Calculated properties

Formula & Symmetry & System & Functional & Average nearest-neighbor distance [angstrom] & Film thickness measured between the outermost atomic centers [angstrom] & Shortest nearest-neighbor distance [angstrom] \\
\hline
Ti3Nb2Ru5 & P4/mmm & (101) surface, 9.0 Å film & DFT (r2SCAN) & 2.579 & 8.077 & 2.488 \\